DFT results

Compound & Symmetry & Method & Theoretical E$_{g}$ [eV] \\
\hline
Tb$_{2}$BiO$_{2}$ & I4/mmm, no. 139 & DFT-HSE06 & 0.0 \\